compound	symmetry	system	functional	remark	result	experiment
tetragonal NbTi$_{4}$HfN$_{6}$	P4mm, no. 99	zirconium substituting for hafnium, 1 of 4 replaced	GGA-PBEsol	-	DOS near E$_{F}$ (about ±0.4 eV) 0.413 states/eV per atom	-
MgOsO4	Cmmm	(010) surface, 16.2 Å film	r2SCAN+D3(BJ)	-	surface energy γ 1.04 J m-2	-
monoclinic Sn$_{2}$Ni$_{3}$CuSb	Cm, no. 8	-	r²SCAN	-	DOS near E$_{F}$ (about ±0.2 eV) 0.419 states/eV per atom; G$_{Hill}$ 47.02 GPa; Hill Young's modulus E$_{H}$ 123.8 GPa; ν$_{H}$ 0.316; aggregate compressional wave velocity V$_{P}$ 4.529 km s⁻¹; polycrystalline transverse sound velocity 2.348 km s⁻¹	-
tetragonal Zr$_{5}$Mg$_{4}$	I4/mmm, no. 139	(100) face, thickness t = 18.8 Å	vdW-DF3-opt1	-	DOS near E$_{F}$ (about ±0.2 eV) 1.193 states/eV per atom	-
tetragonal ScSrAs	P4/nmm, no. 129	neutral scandium vacancy, 48-atom supercell, referenced to the pure elements	PET-OMAD-S (machine-learned potential)	-	formation enthalpy 1.04 eV	-
orthorhombic KRbC$_{2}$O$_{2}$	Cmcm, no. 63	-	DFT-LDA	doubtful: it includes the strain energy of another functional's geometry	mixing energy relative to KCO and RbCO in the I4/mmm structure 7.219 meV per atom	-
orthorhombic Sn$_{2}$Al$_{2}$La$_{3}$	Immm, no. 71	(100) face, thickness t = 11.0 Å	r²SCAN	-	DOS near E$_{F}$ (about ±0.2 eV) 0.874 states/eV per atom	-
triclinic Sb$_{2}$S$_{3}$	P$\bar{1}$, no. 2	silicon substituting for antimony (site 3 of 4), 1 of 16 replaced	HISS	-	computed maximum gap around the Fermi energy 2.188 eV; computed energy separation between the highest filled and lowest empty states 2.188 eV; cell spin magnetic moment 1 μ_B; largest local spin magnetic moment μ$_{spin}$ 0.264 μ_B	undoped Sb2S3 (orthorhombic, Pnma): band gap = 1.72 eV (298 K, direct)
tetragonal Fr$_{2}$AsOF$_{5}$	I4mm, no. 107	(100) face, thickness t = 9.5 Å	HSE	-	E$_{vac}$ − E$_{VBM}$ 6.91 eV	-
orthorhombic RuIr$_{3}$O$_{8}$	Immm, no. 71	-	GGA-PBEsol	-	ΔH$_{f}$ -0.95 eV per atom	-
monoclinic CoRh	C2/m, no. 12	(001) face, thickness t = 17.3 Å	r²SCAN	-	DOS near E$_{F}$ (about ±0.2 eV) 0.999 states/eV per atom; degree of spin polarisation around E$_{F}$ -46.77 %; largest local spin magnetic moment μ$_{spin}$ 2.162 μ_B	-
A15 Mo3Sn	Pm-3n	Al substituting for Mo, 1 in 24	HISS	-	DOS near E$_{F}$ (about ±0.4 eV) 0.414 states/eV per atom	-
tetragonal NbK$_{2}$FrO$_{4}$	I$\bar{4}$2m, no. 121	(100) face, thickness t = 6.5 Å	r²SCAN	-	surface energy γ 0.35 J m-2	-
Sc3URe8	P3m1	neutral Re-on-Sc antisite (next to 12 Re, 1 Sc and 3 U), 36-atom cell	DFT-LDA	-	DOS near E$_{F}$ (about ±0.4 eV) 1.113 states/eV per atom; cell spin magnetic moment 0.000 μ_B; largest local spin magnetic moment μ$_{spin}$ 0.000 μ_B	-
orthorhombic Co$_{2}$Y$_{5}$Si	Fmmm, no. 69	zinc substituting for cobalt (site 1 of 2), 1 of 8 replaced	GGA-PBEsol	-	DOS near E$_{F}$ (about ±0.4 eV) 1.010 states/eV per atom	-
Sc2SnAs	R-3m	neutral Sc-on-Sn antisite, 28-atom cell, from the pure elements	HSE	doubtful: it includes the strain energy of another functional's geometry	formation enthalpy 2.12 eV	-